DFT results

With CCSD(T)-corrected RPA+rSE//r2SCAN+rVV10, we obtain for EtSH adsorbed on α-cristobalite SiO2(101) with 4.9 Si-CH3 per nm² (coverage 0.61 per nm², intact) (remark: not checked against measurements) an adsorption energy (negative if bound) of -0.30 eV.
Calculations on SiMe3(NHSiMe3) adsorbed on Si(111), with one H on each top Si atom (coverage 0.87 per nm², intact) with HSE06-D3//r2SCAN+rVV10 (remark: not checked against measurements) yield an adsorption energy (negative if bound) of -0.57 eV.